Calculated properties

crystal	space group	system	functional	result	experimental value
HfZrSi3Ge	Cm	-	revTPSS	density of states within about 0.4 eV of the Fermi energy 0.304 states/eV per atom	-
Pt7PdGeSi7	Pm	+1.5% uniaxial strain along [001]	rev-vdW-DF2	density of states within about 0.4 eV of the Fermi energy 0.285 states/eV per atom	-
elemental iron	I4/mmm	-	DFT-LDA	density of states within about 0.4 eV of the Fermi energy 1.452 states/eV per atom; maximum site-projected spin moment 1.253 Bohr magnetons	Fe (γ (fcc)): ordered moment = 0.7 μB (for Fe, precipitates in fcc copper, 1.5-4.6 K, neutron diffraction)
LiVO2	I4_1/amd	under uniaxial strain of -1.2% in the [110] direction	GGA-PBE	density of states within about 0.4 eV of the Fermi energy 0.499 states/eV per atom; maximum site-projected spin moment 1.519 Bohr magnetons; energy relative to the unstrained structure 0.816 meV per atom; applied uniaxial stress (σ > 0 for tension) -2.381 GPa	-
InBN2	P3m1	-	r²SCAN+rVV10	density of states within about 0.4 eV of the Fermi energy 0.404 states/eV per atom	-
TiMo3Se3Te5	P3m1	-3% biaxial strain in the (0001) plane	optB88-vdW	density of states within about 0.4 eV of the Fermi energy 0.365 states/eV per atom	-
WMoB4	R-3m	biaxial ε_∥ = -1.5%, (10-10) plane	GGA-PBEsol	density of states within about 0.4 eV of the Fermi energy 0.271 states/eV per atom; energy relative to the unstrained structure 10.52 meV per atom; average of the two in-plane principal stresses (tension taken as positive) -12.19 GPa	-
ZrTi3Mo4Si8	C2	-	GGA-PBEsol	density of states within about 0.4 eV of the Fermi energy 0.607 states/eV per atom	-
TaTiN2	Cm	Imm2 ordering, 62% unlike pairs	r²SCAN	density of states within about 0.4 eV of the Fermi energy 0.566 states/eV per atom	-
WMo	R-3m	-	WC	density of states within about 0.4 eV of the Fermi energy 0.569 states/eV per atom	-
SnPbGeSi	Pmm2	biaxial ε_∥ = +1.5%, (001) plane	SCAN	density of states within about 0.4 eV of the Fermi energy 0.086 states/eV per atom	-
LuLa4Sc3Si4	C2/m	under uniaxial strain of +1% in the [001] direction	GGA-PBE	density of states within about 0.4 eV of the Fermi energy 1.062 states/eV per atom	-